DFT (r2SCAN) gives Cs4Cd6S9 (space group P1) a calculated Eg^dir of 2.25 eV.
HSEsol gives Li2ZnGaAlS5 (space group C2) an average volume per atom of 19.4 Å³ per atom.